{"formula": "Ca2Pd2Ru2Si3Ge", "sg": "C2", "xc": "AM05", "remark": "doubtful: it includes the strain energy of another functional's geometry", "enthalpy of mixing ΔH_mix from the I-4m2 end members CaPdRuGe2 and CaPdRuSi2 [meV atom⁻¹]": -1.135}